Calculated properties

[DD-PBE0 on HSE06 geometries] Si2N2O in Cmc21, C on N's site next to C on N's site, charge -1, spin 1/2, about C1 symmetry, nucleus: Si with 1 O at 1.64 Å, 1 N at 1.75 Å and 2 C at 1.75 to 1.80 Å, 1.8 Å from the atom with the most spin: spin-up minus spin-down electron count in the atom's Voronoi cell = -0.005 electrons
[DD-PBE0 on HSE06 geometries] alpha-aluminum oxide in R-3c, gallium-silicon pair (Ga_Al–Si_Al), charge 0, spin 1/2, about C3 symmetry, nucleus: Al with 6 O at 1.83 to 2.00 Å, 3.77 Å from the atom with the most spin, mean of 3 alike (remark: this charge is never the stable one): spin-up minus spin-down electron count in the atom's Voronoi cell = 0.002 electrons
[hybrid DFT (HSE06)] monoclinic hafnia, selenium incorporated on the oxygen sublattice (Se_O), charge -1, spin 1/2, on the O site with 3 Hf at a mean 2.08 Å, about C1 symmetry, nucleus: Hf with 7 O at 2.04 to 2.26 Å, 6.71 Å from the atom with the most spin: spin-up minus spin-down electron count in the atom's Voronoi cell = 0.002 electrons, integrated d spin density inside the atomic PAW sphere = 0.002 electrons
[hybrid DFT (HSE06)] zincblende indium(III) phosphide, gallium incorporated on the phosphorus sublattice (Ga_P), charge +3, spin 1/2, about Cs symmetry, nucleus: P with 4 In at 2.51 to 2.58 Å, 4.52 Å from the atom with the most spin, mean of 2 alike (remark: this charge is never the stable one): spin-up minus spin-down electron count in the atom's Voronoi cell = 0.044 electrons, s-orbital spin population in the atom's PAW sphere = 0.002 electrons, l = 1 component of the spin population in the atom's PAW sphere = 0.023 electrons, integrated d spin density inside the atomic PAW sphere = 0.001 electrons
[DD-PBE0 on HSE06 geometries] diamond-cubic germanium, interstitial titanium (Ti_i), at the measured lattice, charge +2, spin 1, about C3v symmetry, nucleus: Ge with 4 Ge at 2.44 to 2.52 Å and 1 Ti at 2.92 Å, 2.92 Å from the atom with the most spin, mean of 3 alike: spin-up minus spin-down electron count in the atom's Voronoi cell = 0.078 electrons
[PBEsol on HSE06 geometries] diamond cubic Si in Fd-3m, Se on Si's site next to interstitial F, charge 0, spin 1/2, about Cs symmetry, nucleus: Si with 4 Si at 2.36 Å, 4.46 Å from the atom with the most spin, mean of 6 alike (remark: probably depends on the cell's size; sensitive to the k-mesh): spin-up minus spin-down electron count in the atom's Voronoi cell = 0.003 electrons
[DD-PBE0 on HSE06 geometries] wurtzite aluminum nitride in P63mc, tungsten incorporated on the aluminum sublattice (W_Al), charge -1, spin 2, about Cs symmetry, nucleus: W with 4 N at 2.03 to 2.17 Å, part of the defect and with the most spin (remark: sensitive to the k-mesh): spin-up minus spin-down electron count in the atom's Voronoi cell = 2.484 electrons
[r²SCAN on HSE06 geometries] monoclinic zirconium dioxide in P21/c, chlorine-tantalum pair (Cl_O–Ta_Zr), charge 0, spin 1, on the O site with 3 Zr at a mean 2.09 Å, about C1 symmetry, nucleus: Zr with 6 O at 2.03 to 2.26 Å and 1 Cl at 2.61 Å, 3.63 Å from the atom with the most spin: spin-up minus spin-down electron count in the atom's Voronoi cell = 0.011 electrons
[DD-PBE0 on HSE06 geometries] beta-Ga2O3 in C2/m, Ir on Ga's site, charge +2, spin 1, on the Ga site with 6 O at a mean 2.00 Å, about Cs symmetry, nucleus: Ir with 6 O at 1.91 to 2.01 Å, part of the defect and with the most spin: spin-up minus spin-down electron count in the atom's Voronoi cell = 1.217 electrons
[PBEsol on HSE06 geometries] HfZrO4 in Pc, Si on Hf's site next to Si on Hf's site, polar orthorhombic phase, Hf and Zr in alternate (001) planes, charge -1, spin 1/2, about C1 symmetry, nucleus: Zr with 8 O at 2.15 to 2.62 Å, with the most spin (remark: this charge is never the stable one): spin-up minus spin-down electron count in the atom's Voronoi cell = 0.487 electrons
[r²SCAN on HSE06 geometries] 3C-silicon carbide in F-43m, zinc incorporated on the silicon sublattice (Zn_Si), 3C polytype, charge -1, spin 1/2, about C3v symmetry, nucleus: C with 4 Si at 1.88 to 1.90 Å, 2.93 Å from the atom with the most spin, mean of 3 alike: spin-up minus spin-down electron count in the atom's Voronoi cell = 0.046 electrons
[PBEsol on HSE06 geometries] hafnon (hafnium orthosilicate), fluorine-nitrogen pair (F_O–N_O), charge -1, spin 1/2, about Cs symmetry, nucleus: Hf with 1 N at 2.08 Å, 6 O at 2.11 to 2.32 Å and 1 F at 2.29 Å, 3.37 Å from the atom with the most spin (remark: this charge is never the stable one): spin-up minus spin-down electron count in the atom's Voronoi cell = 0.021 electrons
[hybrid DFT (HSE06)] hexagonal lanthana in P-3m1, fluorine-vacancy pair (F_O–V_O), charge -1, spin 1, on the O site with 6 La at a mean 2.73 Å and the O site with 4 La at a mean 2.39 Å, about Cs symmetry, nucleus: La with 7 O at 2.32 to 2.75 Å, 6.62 Å from the atom with the most spin, mean of 2 alike: spin-up minus spin-down electron count in the atom's Voronoi cell = 0.004 electrons, integrated d spin density inside the atomic PAW sphere = 0.003 electrons, f component of the site's PAW-sphere spin magnetisation = 0.001 electrons
[PBEsol on HSE06 geometries] zincblende Si0.5Ge0.5 in F-43m, interstitial zinc (Zn_i), an ordered alloy, charge +1, spin 1/2, about Td symmetry, nucleus: Si with 4 Ge at 2.40 Å, 4.63 Å from the atom with the most spin, mean of 12 alike (remark: another electronic state than HSE06's; not a gapped ground state in this method): spin-up minus spin-down electron count in the atom's Voronoi cell = 0.004 electrons
[r²SCAN on HSE06 geometries] zinc-blende GaAs in F-43m, O on As's site next to Sn on Ga's site, charge +1, spin 1/2, about C3v symmetry, nucleus: Ga with 4 As at 2.45 to 2.46 Å, 8.11 Å from the atom with the most spin, mean of 3 alike (remark: this charge is never the stable one): spin-up minus spin-down electron count in the atom's Voronoi cell = 0.006 electrons
[r²SCAN on HSE06 geometries] β-silicon nitride, silicon-titanium pair (Si_N–Ti_Si), charge +3, spin 1, on the N site with 3 Si at a mean 1.74 Å, about Cs symmetry, nucleus: Ti with 6 N at 2.47 to 2.61 Å and 3 Si at 2.71 to 2.80 Å, part of the defect and with the most spin: spin-up minus spin-down electron count in the atom's Voronoi cell = 1.693 electrons